At the DFT (PBEsol) level, Ta at the Σ11 (113)[1-10] symmetric tilt grain boundary in bcc Mo (one solute atom per 0.99 nm²) (remark: only its sign in r2SCAN was checked against measurements) shows a solute-induced change in the work of separation per solute atom in the Rice-Wang model, solute staying where cleavage leaves it (negative = embrittling) of 0.54 eV.
According to HSE06 (partly with r2SCAN force constants) + T-matrix, Ta on C's site in 4H-SiC (P63mc) (4H polytype, quasi-cubic (k) C site, charge +1, Ta relaxed off the site) (remark: not checked against measurements; the defect's scattering is probably a little low; a weak resonance can come from the cell's size; from a small supercell, whose images affect the defect strongly) has a ν_res for phonon scattering of 3.5 THz.
According to r2SCAN on HSE06 geometries, the N self-interstitial (N_i) in beta-Si3N4 (charge +2, spin 1/2, about Cs symmetry, nucleus: Si with 4 N at 1.67 to 1.74 Å, 1.74 Å from the atom with the most spin) has a N↑ − N↓ in the atom's Voronoi cell of -0.004 electrons.
At the HSE06 hybrid DFT level, Mg-Zr co-doped wurtzite AlN with 25% Mg and 25% Zr on the cation sites (stress-free, one quasi-random Al24Mg12Zr12N48 cell) (remark: not checked against measurements) shows an a-axis lattice constant of 3.333 Å and a unit-cell parameter c of 4.993 Å.
According to scalar-relativistic PBE0, the isolated neutral F–Cl diatomic system (lowest electronic state found, spin-unrestricted) (remark: unlike r2SCAN's) has a difference between the numbers of majority- and minority-spin electrons at 0.2 Å of 0.00 and a difference between the numbers of majority- and minority-spin electrons at 0.25 Å of 0.00.
At the PBEsol on r2SCAN+rVV10 geometries level, a shorted capacitor of tetragonal (P4mm) PbTiO3 (001) between RuO2-ended SrRuO3(001) electrodes (17 cation planes thick, ending in PbO, cubic perovskite SrRuO3 strained to fit the film, abrupt single-domain model, with Ba in place of all the outermost cations at its top interface, polarized away from the top interface) (remark: not checked against measurements; sensitive to spin; a band edge is near the Fermi level in r2SCAN+rVV10, so carriers may spill into the film) shows an Ez in the film (+z along the out-of-plane polarization) of -4.0 MV/cm.
According to r2SCAN meta-GGA, an O atom (neighbours In at 2.07 Å (which has 6 O), In at 2.20 Å (6 O), In at 2.24 Å (6 O), In at 2.42 Å (5 O); 2.53 Å from the defect) at an O vacancy (charge +1; the missing O was bonded to 2 In and 1 Ga; nearest metals Ga at 1.9 Å, In at 2.0 Å, In at 2.7 Å, In at 3.3 Å and In at 3.5 Å) in amorphous InGaO_x (In/Ga = 2/1) (remark: not checked against measurements; a learned potential made the glass; it may ionize in a larger cell; this form is never the stable one in HSE06) has an oxygen-17 isotropic hyperfine coupling (HFC) of -56.6 MHz, a smallest-magnitude principal value of the ¹⁷O hyperfine tensor of -47.8 MHz, a ¹⁷O hyperfine principal value (intermediate in magnitude) of -48.1 MHz and a ¹⁷O hyperfine coupling Azz (largest-magnitude principal value) of -74.0 MHz.
At the LAK on r2SCAN geometries level, an O atom (bonded to 1 In, 1 Ga and 1 Zn; 2.84 Å from the defect) at an O vacancy holding one H (charge +1; as H on metal; the missing O was bonded to 1 In, 1 Ga and 1 Zn; nearest metals Zn at 1.9 Å, In at 2.2 Å, Zn at 2.7 Å, Ga at 2.9 Å and In at 3.2 Å) in low-density amorphous InGaZnO4 (5.24 g/cm³) (remark: such values missed their lab check; a learned potential made the glass) shows a ¹⁷O quadrupolar coupling constant C_Q of 4.98 MHz.
At the r2SCAN meta-GGA level, an O atom (bonded to 1 Ga and 2 Zn; to 1 Ga and 3 Zn without the defect; 2.92 Å from the defect) at an O vacancy (charge 0; the missing O was bonded to 1 In and 2 Zn; nearest metals In at 1.8 Å, Zn at 1.8 Å, Zn at 2.2 Å, Zn at 2.8 Å and In at 3.4 Å) in amorphous 1:1:2 indium-gallium-zinc oxide (remark: not checked against measurements; a learned potential made the glass; with the core hole its sign may differ) shows an initial-state ΔBE(O 1s) vs. the O mean in the defect-free film of -0.18 eV and an O 1s binding energy shift in the initial-state approximation, relative to the same atom without the defect of -0.01 eV.
At the r2SCAN+rVV10 level, the reaction [C5H7O2]* + Ru(cymene)(chd) → [C5H7O2]Ru(cymene)* + chd (Ru(cymene)(chd) = (1,3-cyclohexadiene)(p-cymene)ruthenium) at a full inhibitor layer of acetylacetone (enol) (bound by Hacac → C5H7O2* + ½ H2; 2.5 per nm²) on bare Ru(0001) slab (1.57 nm² cell) (remark: not checked against measurements; other bonds change too) shows an energy of the separated products relative to the separated reactants of 2.12 eV.
According to CCSD(T)//ωB97X-D3(BJ), the gas-phase ligand exchange TiBr4 + SiH(CH3)3 → TiHBr3 + SiBr(CH3)3 (remark: not checked against measurements) has a ΔH of reaction at 298 K of 69.3 kJ mol⁻¹.
According to DD-r2SCAN, a vacancy on the As sublattice (V_As) in cubic BAs (F-43m) (in its lowest form at each charge) (remark: the same atoms are lower as another defect; not checked against measurements) has a donor level (+1/0) above Ev of 0.69 eV, a pressure coefficient of ε(+1/0) − EV of -4 meV/GPa and a rate of change with pressure of EC − ET for the (+1/0) level of -3 meV/GPa.